{"formula": "wurtzite GaN", "sg": "P6_3mc", "case": "Cd_{Ga}-Li_{i}, charge +1, spin 1/2, about Cs symmetry, nucleus: N with 3 Ga at 1.94 to 1.95 Å and 1 Cd at 2.19 Å, with the most spin", "xc": "r2SCAN on HSE06 geometries", "remark": "in a test radical the isotropic part was over 25% off the all-electron value", "¹⁴N isotropic hyperfine coupling constant [MHz]": 18.0, "dipolar hyperfine coupling T of ¹⁴N (A∥ = A_iso + 2T) [MHz]": 13.6}
{"formula": "h-BN", "case": "C_{B}-Si_{B}, at the measured lattice, charge +1, spin 1/2, about C1 symmetry, nucleus: N with 2 B at 1.41 to 1.44 Å and 1 Si at 1.68 Å, 1.68 Å from the atom with the most spin", "xc": "DD-PBE0 on HSE06 geometries", "¹⁴N isotropic hyperfine coupling constant [MHz]": 16.7, "dipolar hyperfine coupling T of ¹⁴N (A∥ = A_iso + 2T) [MHz]": 3.65, "¹⁴N quadrupole coupling constant e²qQ/h [MHz]": -1.36, "Voronoi spin population of the atom [electrons]": 0.066}
{"formula": "2H-AlN", "case": "Ca_{Al}-V_{N}, charge +1, spin 1/2, about Cs symmetry, nucleus: N with 4 Al at 1.85 to 1.93 Å, 1.85 Å from the atom with the most spin, mean of 2 alike", "xc": "r2SCAN on HSE06 geometries", "remark": "in a test radical the isotropic part was over 25% off the all-electron value", "¹⁴N isotropic hyperfine coupling constant [MHz]": 5.73, "dipolar hyperfine coupling T of ¹⁴N (A∥ = A_iso + 2T) [MHz]": 1.12}